Computed values

HfPd2Au [P4/mmm], (110) surface, 12.1 Å film / hybrid DFT (HSE06) / theoretical bandgap energy: 0.0 eV
SmRh₂Ge₂ [I4/mmm] / HISS / theoretical bandgap energy: 0.0 eV